* tetragonal La₂BiSb₄ [P-4m2]: r2SCAN+rVV10 absorption cross section per unit volume of a small sphere in water from 400 to 700 nm 16 μm²/μm³, absorption cross section per unit volume of a small sphere in water from 700 to 1350 nm 6.8 μm²/μm³
* SrPt3In3 [P63/m]: r²SCAN absorption cross section per unit volume of a small sphere in water from 400 to 700 nm 22 μm²/μm³, absorption cross section per unit volume of a small sphere in water from 700 to 1350 nm 4.6 μm²/μm³
* tetragonal TaO₂ [I4₁/amd]: r²SCAN absorption cross section per unit volume of a small sphere in water from 400 to 700 nm 49 μm²/μm³, absorption cross section per unit volume of a small sphere in water from 700 to 1350 nm 1.8 μm²/μm³
* YNiSi3 [I4mm]: r²SCAN absorption cross section per unit volume of a small sphere in water from 400 to 700 nm 11 μm²/μm³, absorption cross section per unit volume of a small sphere in water from 700 to 1350 nm 4.3 μm²/μm³
* monoclinic Zr₃Ir₇Si₄ [C2/m]: r²SCAN absorption cross section per unit volume of a small sphere in water from 400 to 700 nm 10 μm²/μm³, absorption cross section per unit volume of a small sphere in water from 700 to 1350 nm 4.1 μm²/μm³
* tetragonal Mg₄Ag₄Zn₃ [I4/mmm]: r²SCAN absorption cross section per unit volume of a small sphere in water from 400 to 700 nm 13 μm²/μm³, absorption cross section per unit volume of a small sphere in water from 700 to 1350 nm 2.8 μm²/μm³
* orthorhombic SrPtZn₂Ga [Imm2]: r²SCAN absorption cross section per unit volume of a small sphere in water from 400 to 700 nm 27 μm²/μm³, absorption cross section per unit volume of a small sphere in water from 700 to 1350 nm 4.5 μm²/μm³
* monoclinic Ta₂Pd₆Pt [C2/m]: r²SCAN absorption cross section per unit volume of a small sphere in water from 400 to 700 nm 10 μm²/μm³, absorption cross section per unit volume of a small sphere in water from 700 to 1350 nm 4.0 μm²/μm³
* monoclinic RhIr₂Te₆ [C2/m]: r²SCAN absorption cross section per unit volume of a small sphere in water from 400 to 700 nm 9.1 μm²/μm³, absorption cross section per unit volume of a small sphere in water from 700 to 1350 nm 3.7 μm²/μm³
* rhombohedral Y₃Rh₈Cu [R3m]: r²SCAN absorption cross section per unit volume of a small sphere in water from 400 to 700 nm 15 μm²/μm³, absorption cross section per unit volume of a small sphere in water from 700 to 1350 nm 3.2 μm²/μm³
* Ti5Al [P-62m]: r²SCAN absorption cross section per unit volume of a small sphere in water from 400 to 700 nm 13 μm²/μm³, absorption cross section per unit volume of a small sphere in water from 700 to 1350 nm 3.8 μm²/μm³
* tetragonal GdFe₄Al₈ [I4/mmm]: r²SCAN absorption cross section per unit volume of a small sphere in water from 400 to 700 nm 15 μm²/μm³, absorption cross section per unit volume of a small sphere in water from 700 to 1350 nm 5.5 μm²/μm³
* monoclinic NiPtSi₂ [P2₁/m]: r²SCAN absorption cross section per unit volume of a small sphere in water from 400 to 700 nm 12 μm²/μm³, absorption cross section per unit volume of a small sphere in water from 700 to 1350 nm 7.3 μm²/μm³
* hexagonal Ta₂Co₃P [P6₃/mmc]: r²SCAN absorption cross section per unit volume of a small sphere in water from 400 to 700 nm 12 μm²/μm³, absorption cross section per unit volume of a small sphere in water from 700 to 1350 nm 3.8 μm²/μm³
* PdPtZnIn [F-43m]: r²SCAN absorption cross section per unit volume of a small sphere in water from 400 to 700 nm 35 μm²/μm³, absorption cross section per unit volume of a small sphere in water from 700 to 1350 nm 2.1 μm²/μm³
* tetragonal Mg₅Rh₂Ir [I4/mmm]: r²SCAN absorption cross section per unit volume of a small sphere in water from 400 to 700 nm 24 μm²/μm³, absorption cross section per unit volume of a small sphere in water from 700 to 1350 nm 5.0 μm²/μm³
* hexagonal SrAg₆Al₄ [P-6m2]: r²SCAN absorption cross section per unit volume of a small sphere in water from 400 to 700 nm 21 μm²/μm³, absorption cross section per unit volume of a small sphere in water from 700 to 1350 nm 2.9 μm²/μm³
* ScRuPdAl [Pmmm]: r²SCAN absorption cross section per unit volume of a small sphere in water from 400 to 700 nm 15 μm²/μm³, absorption cross section per unit volume of a small sphere in water from 700 to 1350 nm 4.4 μm²/μm³
* ScPtSi3 [P2/m]: r²SCAN absorption cross section per unit volume of a small sphere in water from 400 to 700 nm 13 μm²/μm³, absorption cross section per unit volume of a small sphere in water from 700 to 1350 nm 5.6 μm²/μm³
* tetragonal La₂Pd₂Zn [P4/mbm]: r²SCAN absorption cross section per unit volume of a small sphere in water from 400 to 700 nm 22 μm²/μm³, absorption cross section per unit volume of a small sphere in water from 700 to 1350 nm 5.5 μm²/μm³
* Ca2Ir2B [Immm]: r²SCAN absorption cross section per unit volume of a small sphere in water from 400 to 700 nm 12 μm²/μm³, absorption cross section per unit volume of a small sphere in water from 700 to 1350 nm 5.7 μm²/μm³
* orthorhombic YMgCu₁₀ [Pmmm]: r²SCAN absorption cross section per unit volume of a small sphere in water from 400 to 700 nm 23 μm²/μm³, absorption cross section per unit volume of a small sphere in water from 700 to 1350 nm 2.7 μm²/μm³
* tetragonal Ca₂IrCu [P4/mmm]: r²SCAN absorption cross section per unit volume of a small sphere in water from 400 to 700 nm 30 μm²/μm³, absorption cross section per unit volume of a small sphere in water from 700 to 1350 nm 3.8 μm²/μm³
* orthorhombic ScPd₃Zn₂ [Cmmm]: r²SCAN absorption cross section per unit volume of a small sphere in water from 400 to 700 nm 15 μm²/μm³, absorption cross section per unit volume of a small sphere in water from 700 to 1350 nm 5.3 μm²/μm³
* tetragonal Ca₂Ni₄GeSb₃ [P-4m2]: r²SCAN absorption cross section per unit volume of a small sphere in water from 400 to 700 nm 25 μm²/μm³, absorption cross section per unit volume of a small sphere in water from 700 to 1350 nm 7.3 μm²/μm³
* trigonal Sc₃MgIr₈ [P3m1]: r²SCAN absorption cross section per unit volume of a small sphere in water from 400 to 700 nm 11 μm²/μm³, absorption cross section per unit volume of a small sphere in water from 700 to 1350 nm 3.1 μm²/μm³
* orthorhombic In₄GaBi₂ [Cmmm]: r2SCAN+rVV10 absorption cross section per unit volume of a small sphere in water from 400 to 700 nm 9.4 μm²/μm³, absorption cross section per unit volume of a small sphere in water from 700 to 1350 nm 1.9 μm²/μm³
* cubic ScRu₂In [Fm-3m]: r²SCAN absorption cross section per unit volume of a small sphere in water from 400 to 700 nm 15 μm²/μm³, absorption cross section per unit volume of a small sphere in water from 700 to 1350 nm 8.5 μm²/μm³
* Mg3Ni4Ga2 [C2/m]: r²SCAN absorption cross section per unit volume of a small sphere in water from 400 to 700 nm 22 μm²/μm³, absorption cross section per unit volume of a small sphere in water from 700 to 1350 nm 5.8 μm²/μm³
* tetragonal Ta₅Nb₄Rh [P4/mmm]: r²SCAN absorption cross section per unit volume of a small sphere in water from 400 to 700 nm 16 μm²/μm³, absorption cross section per unit volume of a small sphere in water from 700 to 1350 nm 3.3 μm²/μm³
* tetragonal BaCaLa₂Pt [P4/mmm]: r²SCAN absorption cross section per unit volume of a small sphere in water from 400 to 700 nm 31 μm²/μm³, absorption cross section per unit volume of a small sphere in water from 700 to 1350 nm 7.4 μm²/μm³
* Cs2KZnF6 [Fm-3m]: r²SCAN absorption cross section per unit volume of a small sphere in water from 400 to 700 nm 11 μm²/μm³, absorption cross section per unit volume of a small sphere in water from 700 to 1350 nm 3.3 μm²/μm³